Calculated properties

Within r2SCAN meta-GGA, MoFeSi (F4̄3m, cubic) is found to have a heat of formation of -0.22 eV/atom.